Q: What does HSE06 give for PtAu4Ag(010) (No. 36) (22.1 Å slab) (remark: doubtful: the cells may differ in a second way, such as a distortion that only some of them made, so their differences needn't come from the stated change)?
A: The work function is 4.9 eV.

Q: What does r2SCAN give for Ir4NiPd4 (No. 44)?
A: The density of states within about 0.4 eV of the Fermi level is 1.388 states/eV per atom and the energy of mixing from Ir4Ni5 and Ir4Pd5 in the I4/mmm structure is 16.33 meV/atom.

Task: estimate the HSE12s result for Ag on the Ti site in h-TiAl2 (dopant: Ag, 5.56%).
Answer: density of states within about 0.4 eV of the Fermi level 0.344 states/eV per atom

Q: What does HSE06 give for a neutral Sn-on-Ge antisite defect (site 3 of 8) in SnGe4Si (No. 1) (24-atom supercell)?
A: The density of states within about 0.4 eV of the Fermi level is 0.015 states/eV per atom.

Task: estimate the r2SCAN result for Ti3Ru4Al(100) (No. 139) (4.3 Å slab).
Answer: density of states within about 0.2 eV of the Fermi level 0.832 states/eV per atom

Task: estimate the HSE06 result for In2Te (No. 63).
Answer: density of states within about 0.2 eV of the Fermi level 0.303 states/eV per atom

Q: What does EV93 give for LaFeF6 (Fm-3m)?
A: The net moment is 0.6 μB/atom.

Q: What does vdW-DF2 give for CsKTaBr4I2 (No. 119)?
A: The volume is 39 Å³/atom.

Q: What does r2SCAN+D3(BJ)-ATM give for H on the O site in pyrite-type SnO2 (1/16 substitution)?
A: The substitution energy is 4.8 eV.

Q: What does r2SCAN+D3(BJ)-ATM give for Sc3AlN2 (No. 194)?
A: The density of states within about 0.4 eV of the Fermi level is 0.324 states/eV per atom.

Q: What does HSE06 give for Ga4AlN3P2(100) (No. 5) (11.5 Å slab) (remark: doubtful: it includes the strain energy of another functional's geometry)?
A: The surface energy is 2.1 J/m2.

Q: What does GAM give for the (0001) surface of La2Pd6B (P-3m1) (10.6 Å film) (remark: doubtful: it includes the strain energy of another functional's geometry)?
A: The surface energy is 0.7 J/m2.

Q: What does HSE06 give for a neutral N vacancy (site 3 of 4) in Zr7TaC4N4 (No. 6) (32-atom simulation cell, with respect to the elemental phases) (remark: doubtful: it includes the strain energy of another functional's geometry)?
A: The defect formation energy is 2.3 eV.

Task: estimate the PBEsol+DMFT result for ScRhPt2 (No. 12).
Answer: largest lasting moment of a d shell in the paramagnet 0.113 μB, largest instantaneous moment of a d shell 1.213 μB and mass enhancement of the quasiparticles 1.072

Q: What does PBEsol+SOC give for gamma′-Ni3Al?
A: The theoretical band gap is 0.0 eV.
Experimentally, it has a band gap of 0 eV (Cu3Au type, a metal, no gap).

Q: What does PBEsol give for CuCd2InS4(100) (No. 121) (14.1 Å slab)?
A: The theoretical band gap is 0.7 eV.

Q: What does r2SCAN give for ZrTi2VN4(11-20) (No. 166) (7.5 Å slab)?
A: The surface energy is 2.6 J/m2.

Task: estimate the N12 result for Fe on the vanadium site (next to 6 Se) in Mo2V2S3Se5 (No. 156) (1/6 substitution).
Answer: density of states within about 0.4 eV of the Fermi level 0.340 states/eV per atom, spin polarisation near the Fermi level -8.12 %, net spin moment of the cell 1.801 μB and largest spin moment on one atom 0.557 μB

Task: estimate the PBEsol result for Br on the As site in CdAs2 (No. 98) (1/16 substitution).
Answer: theoretical gap between filled and empty levels 0.000 eV

Task: estimate the r2SCAN result for C on the N site in LaNiSiN (No. 129) (1/8 substitution).
Answer: density of states within about 0.4 eV of the Fermi level 0.446 states/eV per atom

Q: What does HSE12 give for SrSc4Ni5(110) (No. 123) (4.5 Å slab) (remark: doubtful: it includes the strain energy of another functional's geometry)?
A: The surface energy is 1.0 J/m2.

Task: estimate the SG4 result for YCo2Ge2(100) (No. 129) (4.0 Å slab).
Answer: surface energy 1.7 J/m2

Task: estimate the LDA result for a neutral Pb-on-Cd antisite (site 1 of 4) in PbCd2Te3 (P1) (36-atom cell, from the pure elements) (remark: doubtful: it includes the strain energy of another functional's geometry).
Answer: defect formation energy 0.1 eV

Task: estimate the HISS result for ZrS2(001) (No. 227) (12.9 Å slab).
Answer: electron affinity 5.1 eV